Simulation summary

SG4 run on Cr5Cu (space group Cmmm) finished: volume per atom = 11.3 Å^3/atom
MS-PBEl run on Ba2ZrSnO6 (space group R-3) finished: volume per atom = 14.7 Å^3/atom
GGA-PBEsol run on Cd3HgTe4 (space group R3m), under uniaxial strain of +1.5% in the [1-100] direction finished: volume per atom = 34.4 Å^3/atom
r²SCAN run on Li2SrSiO4 (space group I-42m) finished: volume per atom = 11.1 Å^3/atom